First-principles data

| formula | symmetry | case | functional | remark | E_f [eV] |
|---|---|---|---|---|---|
| ordered Cd0.2Hg0.6Zn0.2Te | Cm, monoclinic | neutral vacant Hg site (VHg) (site 1 of 3), 30-atom host supercell, chemical potentials taken from the elemental phases | r²SCAN | doubtful | 1.5 |
| Mo10PSi5 | C2, monoclinic | neutral vacant Si site (VSi) (next to 10 Mo), 32-atom host supercell, chemical potentials taken from the elemental phases | PET-OMat-S (machine-learned potential) | - | 3.1 |
| BBaIr2P | I4mm, tetragonal | neutral vacant Ir site (VIr), 25-atom host supercell, chemical potentials taken from the elemental phases | PBEsol | - | 2.4 |
| AlPd3 | P4/mbm, tetragonal | neutral vacant Pd site (VPd) (13-fold site), Pd-rich case, periodic cell with 32 atoms | PET-MAD-S 1.6 (machine-learned potential) | - | 1.6 |
| C3HfTaV | P3m1, trigonal | neutral vacant Hf site (Va_Hf) (site 1 of 2), 48-atom host supercell, chemical potentials taken from the elemental phases | rSCAN | doubtful: it includes the strain energy of another functional's geometry | 6.4 |
| AlFr2Sb2 | C2/c, monoclinic | neutral Al on the Sb site (AlSb), 30-atom host supercell, chemical potentials taken from the elemental phases | HSE06 | doubtful: it includes the strain energy of another functional's geometry | 0.3 |
| Ga6PSb5 | Pm, monoclinic | neutral vacant Ga site (VGa) (site 2 of 6), 24-atom host supercell, chemical potentials taken from the elemental phases | LDA | doubtful: it includes the strain energy of another functional's geometry | 2.7 |
| Nb3Se2 | - | neutral vacant Se site (VSe) in a sheet, Nb-rich case, periodic cell with 45 atoms | mBEEF | doubtful: it includes the strain energy of another functional's geometry | 0.9 |
| O3PbTi | P21/m, monoclinic | neutral vacant Pb site (VPb), 30-atom host supercell, chemical potentials taken from the elemental phases | LDA | doubtful: it includes the strain energy of another functional's geometry | 4.3 |
| Ni4UZn | F-43m, cubic | neutral vacant Ni site (VNi), 24-atom host supercell, chemical potentials taken from the elemental phases | HSE06 | doubtful: it includes the strain energy of another functional's geometry | 1.4 |
| ZrTa2MoS8 | Pmm2 | neutral Mo-on-Ta antisite (site 2 of 2), 24-atom cell, from the pure elements | PET-OMat-S (machine-learned potential) | doubtful: it includes the strain energy of another functional's geometry | 0.7 |
| La2Rh3ZnP4 | P-4m2 | neutral Rh vacancy (5-fold site), 30-atom cell, from the pure elements | r2SCAN+SOC | doubtful: it includes the strain energy of another functional's geometry | 2.1 |
| Al2As7GaIn4 | R3m, rhombohedral | neutral vacant As site (VAs) (site 2 of 7), 42-atom host supercell, chemical potentials taken from the elemental phases | MS-B86bl | doubtful: it includes the strain energy of another functional's geometry | 2.8 |
| In2S5Zn2 | - | neutral vacant Zn site (VZn) (site 1 of 2) in a sheet, 36-atom host supercell, chemical potentials taken from the elemental phases | AM05 | doubtful: it includes the strain energy of another functional's geometry | 1.9 |
| AgCl3K | C2/c, monoclinic | neutral vacant Ag site (VAg), 30-atom host supercell, chemical potentials taken from the elemental phases | r2SCAN+D3(BJ)-ATM | doubtful: it includes the strain energy of another functional's geometry | 2.5 |
| CdGeO4Zn | Cm, monoclinic | neutral interstitial F (F_i), 28-atom host supercell, chemical potentials taken from the elemental phases | PBEsol | - | -0.6 |